Relaxed structures from a DFT study of interstitial B at the C core of the Frank partial of vacancy type in SiC (P63mc)

They can include metastable forms and reference structures, such as a clean host or a free molecule. Learned potentials proposed many of the starting structures, and made any amorphous part.

The defect in the dipole's cell (BC360Si360, charge +1), relaxed in r2SCAN:
721
Lattice="15.9459 -19.0004 0.0069 16.0182 19.0004 0.1043 0 0 12.3107" pbc="T T T"
Si 21.263 -10.869 0.046
Si 19.476 -8.426 0.046
C 14.206 -6.493 0.034
C 21.255 -8.985 0.05
C 19.486 -6.541 0.063
Si 15.991 -5.93 0.054
Si 21.241 -5.86 0.068
C 16.043 -4.061 0.083
C 21.26 -3.996 0.085
Si 12.58 -3.353 0.068
Si 17.807 -3.437 0.094
C 17.889 -1.565 0.131
C 12.754 -1.528 0.133
Si 16.152 -0.938 0.133
Si 21.366 -0.913 0.139
C 8.982 2.878 0.105
C 14.293 3.406 0.132
C 19.491 3.419 0.139
Si 10.743 3.757 0.122
Si 21.248 3.986 0.136
Si 16.034 4.054 0.129
C 10.687 5.608 0.097
Si 7.112 5.761 0.063
C 21.274 5.846 0.099
C 16.009 5.927 0.107
Si 12.46 6.377 0.1
Si 17.77 6.567 0.104
C 7.125 7.663 0.06
C 12.469 8.253 0.084
C 17.768 8.46 0.085
Si 10.661 8.685 0.076
Si 15.992 9.076 0.083
Si 11.067 -0.888 0.165
C 11.101 0.909 0.195
C 16.136 0.927 0.162
Si 14.404 1.547 0.163
Si 19.543 1.55 0.202
C 21.278 0.915 0.288
Si 9.309 1.072 0.288
B 7.341 -1.039 0.35
C 25.26 0.461 1.344
C 8.061 -3.529 1.43
C 16.772 -16.746 1.496
C 18.609 -14.184 1.54
C 13.229 -14.039 1.509
Si 15.025 -13.485 1.525
C 15.041 -11.568 1.547
C 9.731 -11.108 1.516
Si 13.286 -10.827 1.536
C 13.272 -8.936 1.549
C 7.95 -8.408 1.498
Si 11.522 -8.163 1.531
C 11.534 -6.28 1.54
C 6.168 -5.717 1.485
Si 8.007 -5.366 1.478
C 2.624 -2.901 1.469
Si 4.449 -2.311 1.467
Si 24.234 -1.103 1.534
C 4.44 -0.34 1.506
Si 0.767 0.33 1.457
Si 27.183 0.53 1.484
Si 2.646 2.896 1.509
Si 20.389 -13.482 1.56
C 20.396 -11.564 1.576
Si 18.602 -10.981 1.566
C 18.599 -9.086 1.579
C 23.927 -8.741 1.597
Si 16.832 -8.452 1.572
Si 22.121 -8.296 1.593
C 16.85 -6.565 1.592
C 22.123 -6.431 1.604
Si 18.616 -5.933 1.604
Si 13.352 -5.842 1.575
Si 23.87 -5.707 1.596
C 18.655 -4.061 1.628
C 13.415 -3.993 1.611
C 23.849 -3.888 1.592
Si 15.199 -3.422 1.627
Si 20.405 -3.402 1.631
Si 9.863 -3.072 1.567
Si 25.502 -2.975 1.589
C 29.11 -2.934 1.57
C 30.882 -0.305 1.554
C 6.31 2.384 1.572
C 27.362 2.519 1.569
Si 29.181 3.027 1.587
Si 8.027 3.329 1.639
Si 23.875 3.796 1.573
C 8.021 5.229 1.615
C 23.931 5.641 1.586
C 13.369 5.838 1.643
C 18.639 5.928 1.647
Si 25.752 5.995 1.602
Si 9.774 6.103 1.632
Si 15.125 6.534 1.643
Si 20.414 6.501 1.636
C 9.796 7.984 1.617
Si 7.982 8.384 1.6
C 15.123 8.42 1.625
C 20.416 8.383 1.618
Si 23.994 8.705 1.605
Si 13.33 8.941 1.621
Si 18.654 9.068 1.623
C 13.321 10.84 1.603
C 18.64 10.966 1.61
Si 11.513 11.3 1.597
Si 22.197 11.38 1.605
Si 16.857 11.629 1.604
C 11.499 13.214 1.586
C 16.84 13.554 1.59
Si 13.218 14.087 1.581
Si 18.635 14.167 1.588
Si 14.968 16.755 1.565
C 15.301 -1.558 1.671
C 20.501 -1.543 1.671
C 10.047 -1.224 1.7
Si 13.579 -0.926 1.685
Si 18.743 -0.937 1.675
C 13.578 0.918 1.709
C 18.702 0.927 1.73
Si 11.842 1.502 1.744
Si 16.966 1.56 1.703
C 11.674 3.315 1.672
C 16.896 3.436 1.672
C 22.091 3.357 1.679
Si 13.411 3.988 1.667
Si 18.642 4.053 1.673
C 7.485 -0.779 1.849
C 8.88 -0.12 1.805
Si 22.17 1.513 1.866
Si 6.107 0.489 2.046
Si 7.234 -2.586 2.821
Si 24.479 1.273 2.829
C 14.032 -16.691 3.02
Si 15.859 -16.092 3.038
Si 8.86 -7.894 3.047
C 8.859 -6.013 3.033
Si 5.324 -4.958 3.016
C 5.37 -2.984 2.986
C 1.65 -0.321 3.007
C 28.055 -0.271 3.047
Si 3.45 0.314 3.026
C 15.906 -14.167 3.062
Si 17.701 -13.541 3.081
Si 12.379 -13.301 3.05
C 17.715 -11.625 3.1
C 12.385 -11.39 3.071
Si 15.94 -10.965 3.091
Si 21.259 -10.866 3.124
Si 10.64 -10.584 3.059
C 15.938 -9.071 3.105
C 21.254 -8.983 3.128
C 10.611 -8.697 3.066
Si 14.183 -8.37 3.094
Si 19.474 -8.424 3.124
Si 24.801 -8.036 3.137
C 14.205 -6.493 3.113
C 19.486 -6.54 3.141
C 24.804 -6.167 3.134
Si 15.991 -5.93 3.133
Si 21.241 -5.86 3.145
Si 10.68 -5.601 3.083
Si 26.524 -5.267 3.131
C 10.732 -3.735 3.117
Si 22.998 -3.314 3.13
C 26.497 -3.339 3.126
Si 28.157 -2.334 3.104
C 23.163 -1.419 3.104
Si 29.947 0.356 3.09
C 3.553 2.263 3.054
Si 5.349 3.027 3.1
C 24.695 3.09 3.092
Si 26.54 3.321 3.116
C 5.352 4.942 3.106
C 26.599 5.243 3.139
Si 7.108 5.772 3.144
Si 23.073 6.321 3.136
C 7.123 7.67 3.138
C 23.076 8.194 3.144
C 10.665 10.564 3.137
C 21.303 10.831 3.148
C 15.974 10.979 3.145
Si 14.174 11.551 3.139
Si 19.54 11.58 3.143
C 14.146 13.492 3.124
C 19.535 13.508 3.127
Si 15.924 14.185 3.124
C 15.893 16.114 3.109
Si 17.707 16.749 3.11
C 16.043 -4.06 3.162
C 21.26 -3.996 3.162
Si 12.57 -3.352 3.153
Si 17.806 -3.437 3.172
C 17.887 -1.565 3.209
C 12.716 -1.525 3.224
Si 16.15 -0.937 3.212
Si 21.367 -0.913 3.216
C 16.132 0.928 3.239
Si 14.397 1.547 3.242
C 8.963 2.846 3.184
C 14.294 3.406 3.208
C 19.493 3.42 3.216
Si 10.723 3.74 3.203
Si 21.249 3.986 3.213
Si 16.034 4.055 3.206
C 10.68 5.6 3.175
C 21.274 5.846 3.177
C 16.008 5.927 3.185
Si 12.455 6.373 3.179
Si 17.77 6.567 3.182
C 12.467 8.251 3.162
C 17.767 8.459 3.164
Si 10.66 8.684 3.154
Si 21.32 8.942 3.156
Si 15.991 9.075 3.161
Si 11.008 -0.895 3.254
C 11.026 0.898 3.285
Si 19.546 1.55 3.279
C 21.281 0.915 3.366
Si 9.197 0.983 3.358
C 8.015 -3.332 4.448
Si 6.056 0.467 4.408
C 25.26 0.46 4.422
Si 7.984 -5.248 4.528
C 2.62 -2.899 4.539
Si 4.44 -2.284 4.532
C 16.758 -16.745 4.58
C 18.601 -14.178 4.623
C 13.229 -14.039 4.587
Si 15.025 -13.485 4.604
C 15.041 -11.568 4.625
C 9.73 -11.107 4.595
Si 18.599 -10.977 4.646
Si 13.286 -10.826 4.614
C 13.271 -8.935 4.627
C 7.945 -8.407 4.581
Si 11.522 -8.16 4.611
C 11.535 -6.278 4.623
C 6.174 -5.68 4.559
Si 9.834 -3.03 4.649
C 29.106 -2.936 4.649
Si 24.234 -1.104 4.612
C 4.332 -0.336 4.567
C 30.866 -0.306 4.641
Si 0.739 0.33 4.551
Si 27.182 0.53 4.563
C 6.267 2.427 4.647
C 27.361 2.519 4.647
Si 2.63 2.902 4.595
Si 14.961 16.753 4.646
Si 20.38 -13.467 4.652
C 20.392 -11.554 4.661
C 18.598 -9.083 4.658
C 23.927 -8.74 4.675
Si 16.831 -8.451 4.65
Si 22.121 -8.295 4.671
C 16.851 -6.564 4.669
C 22.123 -6.43 4.682
Si 18.617 -5.932 4.681
Si 13.353 -5.84 4.654
Si 23.87 -5.707 4.674
C 18.656 -4.061 4.705
C 13.414 -3.991 4.691
C 23.85 -3.888 4.67
Si 15.197 -3.421 4.705
Si 20.406 -3.402 4.709
Si 25.502 -2.976 4.667
C 15.292 -1.556 4.747
C 20.502 -1.543 4.748
Si 29.18 3.026 4.667
Si 8.012 3.325 4.707
C 11.674 3.312 4.743
C 16.898 3.437 4.747
Si 23.876 3.796 4.651
Si 13.409 3.986 4.741
C 8.018 5.23 4.69
C 23.931 5.641 4.664
C 13.368 5.837 4.72
C 18.64 5.928 4.724
Si 25.752 5.996 4.681
Si 9.771 6.103 4.708
Si 15.124 6.534 4.72
Si 20.414 6.503 4.714
C 9.795 7.984 4.694
Si 7.981 8.386 4.679
C 15.122 8.42 4.703
C 20.416 8.384 4.697
Si 23.992 8.707 4.687
Si 13.329 8.94 4.698
Si 18.655 9.074 4.698
C 13.32 10.84 4.681
C 18.643 10.975 4.684
Si 11.512 11.299 4.675
Si 22.206 11.402 4.68
Si 16.858 11.631 4.68
C 11.497 13.213 4.664
C 16.842 13.555 4.665
Si 13.216 14.086 4.659
Si 18.637 14.174 4.662
C 9.953 -1.193 4.813
Si 13.567 -0.922 4.76
Si 18.745 -0.937 4.751
C 13.564 0.922 4.78
C 18.705 0.927 4.805
Si 11.819 1.496 4.809
Si 16.97 1.562 4.776
C 22.091 3.357 4.757
Si 18.644 4.053 4.75
Si 22.171 1.513 4.944
C 8.734 -0.081 4.981
C 7.256 -0.54 5.465
Si 7.171 -2.49 5.914
Si 24.479 1.273 5.907
C 14.029 -16.691 6.101
Si 15.855 -16.09 6.121
C 15.903 -14.166 6.143
Si 12.378 -13.3 6.128
C 12.383 -11.387 6.149
Si 10.637 -10.577 6.136
C 10.604 -8.685 6.142
Si 8.852 -7.863 6.113
C 8.842 -5.958 6.087
Si 5.318 -4.946 6.09
C 5.345 -2.99 6.056
C 1.659 -0.317 6.093
C 28.052 -0.271 6.129
Si 3.47 0.325 6.094
C 3.547 2.266 6.132
Si 17.697 -13.539 6.162
C 17.713 -11.623 6.18
Si 15.938 -10.964 6.169
Si 21.259 -10.862 6.205
C 15.938 -9.07 6.183
C 21.254 -8.981 6.207
Si 14.183 -8.369 6.172
Si 19.474 -8.423 6.202
Si 24.801 -8.035 6.215
C 14.207 -6.492 6.19
C 19.486 -6.539 6.218
C 24.803 -6.166 6.212
Si 15.991 -5.93 6.21
Si 21.242 -5.86 6.223
Si 10.673 -5.583 6.155
Si 26.524 -5.267 6.21
C 16.044 -4.06 6.238
C 21.261 -3.996 6.24
C 10.722 -3.715 6.19
Si 17.807 -3.437 6.248
Si 12.564 -3.344 6.228
Si 22.998 -3.314 6.208
C 26.496 -3.339 6.205
Si 28.156 -2.334 6.183
C 23.163 -1.418 6.182
Si 29.942 0.356 6.175
Si 5.349 3.002 6.165
C 24.696 3.09 6.17
Si 26.54 3.322 6.194
C 5.35 4.934 6.188
C 26.599 5.243 6.217
C 10.684 5.604 6.25
Si 7.104 5.77 6.22
Si 23.072 6.321 6.214
C 7.122 7.67 6.216
C 23.074 8.194 6.222
C 12.467 8.252 6.24
C 17.768 8.462 6.24
Si 10.66 8.685 6.231
Si 21.321 8.949 6.231
Si 15.992 9.077 6.238
C 10.665 10.565 6.215
C 21.305 10.843 6.221
C 15.975 10.981 6.222
Si 14.175 11.551 6.216
Si 19.54 11.585 6.219
C 14.148 13.493 6.201
C 19.533 13.51 6.202
Si 15.927 14.186 6.2
C 15.897 16.116 6.187
Si 17.713 16.754 6.187
C 17.889 -1.565 6.283
C 12.702 -1.516 6.297
Si 10.991 -0.879 6.328
Si 16.153 -0.936 6.283
Si 21.368 -0.913 6.293
C 16.137 0.929 6.309
Si 14.404 1.549 6.306
C 8.975 2.864 6.251
C 14.297 3.408 6.281
C 19.493 3.42 6.294
Si 10.732 3.746 6.272
Si 21.248 3.986 6.291
Si 16.036 4.056 6.281
C 21.274 5.846 6.255
C 16.01 5.929 6.261
Si 12.457 6.375 6.255
Si 17.771 6.569 6.259
C 11.034 0.911 6.369
C 21.281 0.915 6.443
Si 9.212 1.018 6.436
Si 19.546 1.55 6.356
Si 6.292 0.288 7.367
C 8.005 -3.307 7.528
C 25.259 0.461 7.501
C 7.946 -8.398 7.649
C 6.172 -5.674 7.634
Si 7.978 -5.227 7.601
C 2.629 -2.896 7.617
Si 4.454 -2.297 7.595
C 4.462 -0.339 7.566
Si 0.758 0.331 7.631
Si 27.181 0.53 7.643
C 16.763 -16.745 7.66
C 18.602 -14.18 7.702
C 13.228 -14.038 7.666
Si 15.023 -13.484 7.683
Si 20.381 -13.469 7.724
C 15.04 -11.567 7.703
C 20.392 -11.555 7.739
C 9.73 -11.105 7.671
Si 18.599 -10.977 7.725
Si 13.284 -10.824 7.692
C 18.598 -9.083 7.736
C 13.27 -8.933 7.704
Si 16.831 -8.451 7.728
Si 22.121 -8.295 7.75
Si 11.52 -8.155 7.685
C 16.852 -6.564 7.746
C 11.532 -6.272 7.694
Si 13.352 -5.839 7.727
C 23.849 -3.887 7.748
Si 9.83 -3.019 7.726
Si 25.502 -2.975 7.746
C 29.11 -2.934 7.727
Si 24.233 -1.103 7.69
C 30.876 -0.305 7.723
C 6.322 2.336 7.658
C 27.361 2.519 7.726
Si 2.634 2.9 7.668
Si 29.179 3.027 7.746
Si 23.876 3.796 7.729
C 23.931 5.641 7.741
C 11.499 13.214 7.742
C 16.845 13.557 7.742
Si 13.218 14.088 7.737
Si 18.641 14.175 7.739
Si 14.967 16.756 7.725
C 23.927 -8.74 7.753
C 22.123 -6.43 7.76
Si 18.617 -5.932 7.759
Si 23.87 -5.707 7.752
C 18.657 -4.061 7.782
C 13.413 -3.989 7.762
Si 15.199 -3.421 7.779
Si 20.406 -3.402 7.786
C 15.301 -1.557 7.816
C 20.502 -1.543 7.825
Si 13.581 -0.919 7.824
Si 18.746 -0.937 7.827
C 13.594 0.924 7.846
Si 8.031 3.328 7.764
C 11.685 3.323 7.814
C 16.897 3.437 7.825
C 22.091 3.357 7.835
Si 13.418 3.993 7.815
Si 18.643 4.054 7.828
C 8.021 5.231 7.763
C 13.373 5.842 7.797
C 18.64 5.929 7.801
Si 25.751 5.998 7.757
Si 9.775 6.104 7.782
Si 15.127 6.537 7.797
Si 20.414 6.504 7.79
C 9.796 7.985 7.771
Si 7.982 8.386 7.755
C 15.123 8.422 7.78
C 20.416 8.386 7.772
Si 23.993 8.712 7.759
Si 13.33 8.942 7.775
Si 18.655 9.075 7.774
C 13.321 10.841 7.758
C 18.643 10.976 7.76
Si 11.513 11.3 7.752
Si 22.206 11.409 7.756
Si 16.859 11.633 7.757
C 9.969 -1.184 7.901
C 18.704 0.927 7.882
Si 11.864 1.51 7.865
Si 16.969 1.561 7.852
Si 22.17 1.513 8.022
C 8.773 -0.084 8.092
C 7.319 -0.555 8.648
Si 7.188 -2.513 9.03
Si 24.477 1.273 8.986
C 5.357 -2.997 9.136
Si 3.561 0.321 9.141
C 14.033 -16.69 9.18
Si 15.86 -16.091 9.199
C 15.905 -14.166 9.221
Si 17.701 -13.542 9.24
Si 12.377 -13.299 9.206
C 12.383 -11.387 9.226
Si 15.939 -10.964 9.247
Si 10.637 -10.578 9.212
C 10.606 -8.688 9.217
Si 14.183 -8.369 9.248
Si 8.855 -7.871 9.183
C 8.849 -5.973 9.15
Si 10.676 -5.584 9.229
Si 5.321 -4.955 9.169
C 1.721 -0.318 9.158
C 28.056 -0.27 9.207
C 3.576 2.256 9.197
Si 5.373 2.975 9.194
C 24.695 3.091 9.248
C 5.367 4.912 9.244
C 17.713 -11.626 9.258
Si 21.261 -10.866 9.282
C 15.939 -9.071 9.26
C 21.255 -8.984 9.285
Si 19.475 -8.425 9.28
Si 24.801 -8.035 9.293
C 14.207 -6.492 9.265
C 19.487 -6.54 9.296
C 24.804 -6.166 9.29
Si 15.992 -5.93 9.286
Si 21.241 -5.86 9.301
Si 26.525 -5.266 9.288
C 16.045 -4.061 9.314
C 21.26 -3.995 9.318
C 10.724 -3.714 9.265
Si 17.808 -3.437 9.325
Si 12.571 -3.346 9.301
Si 22.997 -3.314 9.286
C 26.497 -3.338 9.282
Si 28.159 -2.333 9.261
C 23.162 -1.418 9.26
Si 29.95 0.357 9.253
C 8.999 2.887 9.32
Si 26.539 3.322 9.272
Si 10.75 3.761 9.346
C 26.598 5.243 9.294
C 10.691 5.611 9.327
Si 7.111 5.766 9.292
C 21.274 5.846 9.331
C 16.01 5.928 9.339
Si 23.072 6.321 9.29
Si 12.462 6.379 9.332
Si 17.771 6.568 9.336
C 7.124 7.667 9.293
C 23.075 8.195 9.295
C 12.469 8.255 9.317
C 17.767 8.46 9.315
Si 10.661 8.685 9.308
Si 21.32 8.947 9.305
Si 15.992 9.077 9.315
C 10.665 10.565 9.293
C 21.305 10.839 9.295
C 15.976 10.981 9.299
Si 14.176 11.553 9.294
Si 19.54 11.581 9.296
C 14.15 13.495 9.278
C 19.535 13.507 9.282
Si 15.931 14.189 9.277
C 15.908 16.12 9.265
Si 17.731 16.754 9.264
C 17.891 -1.565 9.36
C 12.74 -1.522 9.364
Si 11.05 -0.874 9.385
Si 16.156 -0.937 9.359
Si 21.366 -0.913 9.371
C 11.117 0.918 9.417
C 16.14 0.928 9.388
Si 14.409 1.549 9.385
Si 19.543 1.55 9.434
C 14.296 3.408 9.36
C 19.491 3.42 9.372
Si 21.248 3.986 9.368
Si 16.036 4.056 9.36
C 21.279 0.915 9.521
Si 9.329 1.075 9.462
Si 6.312 0.425 10.4
C 8.023 -3.38 10.61
C 25.259 0.461 10.578
C 16.779 -16.746 10.734
C 13.228 -14.038 10.743
C 9.731 -11.107 10.748
C 7.948 -8.406 10.724
C 6.172 -5.696 10.713
Si 7.994 -5.286 10.672
C 2.642 -2.894 10.699
Si 4.479 -2.319 10.679
C 4.54 -0.338 10.666
Si 0.791 0.33 10.701
Si 27.182 0.531 10.719
C 6.329 2.373 10.722
Si 2.655 2.892 10.743
C 18.612 -14.188 10.776
Si 15.024 -13.484 10.76
Si 20.396 -13.494 10.798
C 15.04 -11.567 10.78
C 20.398 -11.572 10.813
Si 18.604 -10.984 10.801
Si 13.285 -10.826 10.769
C 18.6 -9.088 10.813
C 13.271 -8.935 10.781
C 23.927 -8.742 10.831
Si 16.832 -8.453 10.805
Si 22.122 -8.296 10.827
Si 11.522 -8.16 10.761
C 16.851 -6.565 10.824
C 22.123 -6.43 10.838
C 11.535 -6.278 10.768
Si 18.617 -5.933 10.837
Si 13.354 -5.841 10.804
Si 23.87 -5.707 10.829
C 13.418 -3.992 10.837
C 23.849 -3.887 10.826
Si 9.843 -3.024 10.806
Si 25.502 -2.975 10.823
C 29.114 -2.932 10.804
Si 24.233 -1.103 10.767
C 30.895 -0.303 10.794
C 27.361 2.519 10.803
Si 29.18 3.028 10.823
Si 8.046 3.334 10.841
Si 23.875 3.796 10.806
C 8.026 5.23 10.841
C 23.93 5.642 10.818
Si 25.751 5.996 10.835
C 9.797 7.985 10.849
Si 7.982 8.383 10.833
C 20.416 8.383 10.848
Si 23.993 8.707 10.835
C 13.322 10.842 10.836
C 18.64 10.967 10.834
Si 11.513 11.3 10.83
Si 22.204 11.391 10.833
Si 16.859 11.631 10.834
C 11.5 13.215 10.82
C 16.844 13.557 10.819
Si 13.22 14.089 10.814
Si 18.641 14.17 10.817
Si 14.974 16.757 10.801
C 18.655 -4.061 10.86
Si 15.202 -3.422 10.856
Si 20.405 -3.402 10.864
C 15.31 -1.559 10.895
C 20.501 -1.543 10.903
Si 13.593 -0.922 10.905
Si 18.744 -0.937 10.907
C 13.6 0.921 10.932
Si 16.967 1.56 10.933
C 11.682 3.322 10.899
C 16.895 3.436 10.904
C 22.09 3.357 10.912
Si 13.418 3.992 10.897
Si 18.642 4.053 10.906
C 13.372 5.841 10.876
C 18.639 5.928 10.879
Si 9.779 6.106 10.861
Si 15.128 6.536 10.875
Si 20.414 6.502 10.868
C 15.124 8.422 10.858
Si 13.331 8.943 10.853
Si 18.654 9.069 10.85
C 10.053 -1.178 10.952
C 8.961 -0.021 10.989
C 18.702 0.927 10.962
Si 11.874 1.511 10.952
Si 22.169 1.513 11.1
C 7.63 -0.24 11.491
Si 24.477 1.273 12.063
C 8.858 -6.005 12.235
C 5.302 -3.09 12.229
Si 7.173 -2.918 12.195
C 1.734 -0.317 12.234
Si 3.59 0.327 12.248
C 14.035 -16.69 12.253
Si 15.863 -16.091 12.271
C 15.908 -14.167 12.295
Si 17.703 -13.544 12.313
Si 12.378 -13.301 12.283
C 17.715 -11.628 12.333
C 12.385 -11.389 12.304
Si 15.94 -10.965 12.324
Si 10.64 -10.583 12.29
C 15.939 -9.072 12.338
C 10.611 -8.696 12.295
Si 14.183 -8.37 12.326
Si 8.861 -7.89 12.262
Si 10.68 -5.599 12.304
Si 5.284 -5.025 12.254
C 10.738 -3.731 12.334
Si 28.159 -2.333 12.337
C 23.162 -1.418 12.337
C 28.057 -0.27 12.28
Si 29.953 0.357 12.322
C 3.587 2.253 12.28
Si 5.389 2.94 12.309
C 24.695 3.091 12.325
Si 26.54 3.322 12.349
C 5.375 4.894 12.331
C 15.909 16.121 12.342
Si 17.733 16.756 12.342
Si 24.801 -8.036 12.37
C 24.804 -6.166 12.367
Si 26.525 -5.267 12.365
Si 22.997 -3.314 12.363
C 26.498 -3.338 12.359
C 26.599 5.243 12.371
Si 23.073 6.32 12.368
C 23.076 8.193 12.374
Si 21.319 8.94 12.384
C 10.665 10.564 12.37
C 21.301 10.829 12.374
C 15.976 10.98 12.377
Si 14.176 11.552 12.372
Si 19.527 11.561 12.375
C 14.151 13.495 12.356
C 19.507 13.474 12.361
Si 15.931 14.189 12.356
